Relaxed structures from a DFT study of the reaction Rh(EtCp)(chd)* → Rh(EtCp)* + chd* on Rh(211) precovered with 7.9 O per nm²

They can include metastable forms and reference structures, such as a clean host or a free molecule. Learned potentials proposed many of the starting structures, and made any amorphous part.

A slab (O14Rh120), relaxed in rev-vdW-DF2 with the first 60 atoms held:
134
Lattice="13.4753 0 0 -2.6951 13.2031 0 0 0 27.5" pbc="T T F"
Rh 6.738 0 6
Rh -0.27 1.32 6
Rh 6.199 2.641 6
Rh -0.808 3.961 6
Rh 5.66 5.281 6
Rh -1.347 6.601 6
Rh 5.121 7.922 6
Rh -1.887 9.242 6
Rh 4.582 10.562 6
Rh -2.426 11.883 6
Rh 2.156 0.44 6.778
Rh 8.624 1.76 6.778
Rh 1.617 3.081 6.778
Rh 8.085 4.401 6.778
Rh 1.078 5.721 6.778
Rh 7.546 7.042 6.778
Rh 0.539 8.362 6.778
Rh 7.007 9.682 6.778
Rh 0 11.002 6.778
Rh 6.468 12.323 6.778
Rh 11.05 0.88 7.556
Rh 4.043 2.2 7.556
Rh 10.511 3.521 7.556
Rh 3.504 4.841 7.556
Rh 9.972 6.161 7.556
Rh 2.965 7.482 7.556
Rh 9.433 8.802 7.556
Rh 2.426 10.122 7.556
Rh 8.894 11.443 7.556
Rh 1.887 12.763 7.556
Rh 0 0 8.334
Rh 6.468 1.32 8.334
Rh -0.539 2.641 8.334
Rh 5.929 3.961 8.334
Rh -1.078 5.281 8.334
Rh 5.39 6.601 8.334
Rh -1.617 7.922 8.334
Rh 4.851 9.242 8.334
Rh -2.156 10.562 8.334
Rh 4.312 11.883 8.334
Rh 8.894 0.44 9.112
Rh 1.887 1.76 9.112
Rh 8.355 3.081 9.112
Rh 1.347 4.401 9.112
Rh 7.816 5.721 9.112
Rh 0.808 7.042 9.112
Rh 7.277 8.362 9.112
Rh 0.27 9.682 9.112
Rh 6.738 11.002 9.112
Rh -0.269 12.323 9.112
Rh 4.312 0.88 9.89
Rh 10.78 2.2 9.89
Rh 3.773 3.521 9.89
Rh 10.241 4.841 9.89
Rh 3.234 6.161 9.89
Rh 9.702 7.482 9.89
Rh 2.695 8.802 9.89
Rh 9.163 10.122 9.89
Rh 2.156 11.443 9.89
Rh 8.624 12.763 9.89
Rh 12.652 3.915 10.645
Rh 5.641 5.306 10.638
Rh 4.557 10.592 10.639
Rh 11.05 11.848 10.646
Rh 6.729 0.041 10.653
Rh 13.207 1.27 10.668
Rh 6.174 2.664 10.687
Rh 12.122 6.556 10.663
Rh 5.089 7.954 10.669
Rh 11.587 9.195 10.663
Rh 8.607 1.786 11.441
Rh 1.618 3.051 11.374
Rh 8.04 4.43 11.415
Rh 1.051 5.679 11.417
Rh 7.515 7.069 11.377
Rh 0.502 8.314 11.438
Rh 6.951 9.705 11.424
Rh 0.008 10.973 11.377
Rh 6.457 12.352 11.381
Rh 2.13 0.399 11.489
Rh 9.939 6.188 12.14
Rh 2.958 7.468 12.14
Rh 8.861 11.46 12.137
Rh 11.049 0.886 12.162
Rh 4.02 2.176 12.163
Rh 10.492 3.533 12.177
Rh 3.498 4.825 12.185
Rh 9.394 8.832 12.156
Rh 2.4 10.113 12.182
Rh 1.894 12.745 12.172
Rh 12.957 2.479 13.004
Rh -1.013 5.112 13.03
Rh 5.34 6.725 13
Rh -2.101 10.392 12.977
Rh 4.298 12.01 12.972
Rh 6.491 1.453 13.057
Rh 5.934 4.103 13.082
Rh -1.55 7.72 13.149
Rh 4.796 9.362 13.069
Rh 10.801 12.997 13.107
Rh 8.36 3.273 13.722
Rh 1.384 4.259 13.73
Rh 0.87 6.877 13.743
Rh 8.898 0.656 13.835
Rh 7.84 5.854 13.769
Rh 7.285 8.586 13.791
Rh 0.345 9.502 13.779
Rh 6.754 11.113 13.766
Rh -0.215 12.164 13.809
Rh 1.9 1.541 13.871
Rh 9.195 10.294 14.446
Rh 10.228 5.216 14.534
Rh 9.62 7.739 14.473
Rh 10.836 2.549 14.647
Rh 3.774 3.314 14.596
Rh 3.386 5.921 14.635
O 6.503 7 14.635
Rh 2.719 8.527 14.644
Rh 2.377 11.168 14.63
O 5.399 12.206 14.619
Rh 4.489 0.716 14.652
O 0.543 2.761 14.657
O -1.039 10.508 14.665
Rh 8.613 13.055 14.66
O 4.992 4.764 14.839
O 11.832 4.182 14.88
O 11.322 6.975 14.943
O 3.95 9.972 14.852
O 10.182 12.016 14.858
O 6.206 1.459 14.961
O 1.92 6.953 15.429
O 1.025 12.284 15.41
O 9.996 1.002 15.476
O 3.033 1.825 15.523
